DFT results

Within r2SCAN+rVV10, orthorhombic Na$_4$Be$_3$Si$_3$As$_2$ (space group Pmm2, #25) is found to have a net spin moment of 0.00 μ_B/atom. W9O25Cl4 (space group P2) was studied in r²SCAN, where its net spin moment equals 0.00 μ_B/atom. Within r²SCAN, tetragonal lithium strontium germanide (Li$_2$SrGe$_2$) (space group I4/mmm, #139) is found to have a net spin moment of 0.00 μ_B/atom. hexagonal Y$_4$Mg$_5$Al$_3$ intermetallic (space group P$\bar{6}$m2, #187) was studied in r²SCAN, where its net spin moment equals 0.00 μ_B/atom. orthorhombic barium silver tin selenide (BaAg$_2$SnSe$_4$) (space group I222, #23) was studied in GGA-PBEsol, where its net spin moment equals 0.00 μ_B/atom. monoclinic potassium antimonide (KSb$_2$) (space group C2/m, #12) was studied in r2SCAN+rVV10, where its net spin moment equals 0.00 μ_B/atom. Within r²SCAN, monoclinic Fe$_2$NiIrPt intermetallic (space group P2/m, #10) is found to have a net spin moment of 0.00 μ_B/atom. C11b Cr2Al (space group I4/mmm) was studied in GGA-PBE, where its net spin moment equals 0.00 μ_B/atom. Within r²SCAN, rhombohedral CsZn2(BO3)F2 (space group R32, No. 155) is found to have a net spin moment of 0.00 μ_B/atom. orthorhombic BOF (space group Cmc2$_1$, #36) was studied in r2SCAN+rVV10, where its net spin moment equals 0.00 μ_B/atom. rhombohedral magnesium iron ruthenium oxide (Mg$_2$FeRuO$_6$) (space group R32, #155) was studied in r2SCAN+U, where its net spin moment equals 0.00 μ_B/atom. monoclinic sodium platinum tantalum telluride (NaPtTaTe$_3$) (space group P2$_1$/m, #11) was studied in r²SCAN, where its net spin moment equals 0.00 μ_B/atom. Within r²SCAN, rhombohedral lithium tin silicide (Li$_8$SnSi) (space group R3m, #160) is found to have a net spin moment of 0.05 μ_B/atom. rhombohedral lithium beryllium boride (Li$_3$Be$_2$B) (space group R$\bar{3}$m, #166) was studied in r²SCAN, where its net spin moment equals 0.00 μ_B/atom. Within r²SCAN, tetragonal NbAg intermetallic (space group P4/nmm, #129) is found to have a net spin moment of 0.00 μ_B/atom. rhombohedral Ba$_2$CdO$_2$S (space group R3m, #160) was studied in r2SCAN+rVV10, where its net spin moment equals 0.00 μ_B/atom.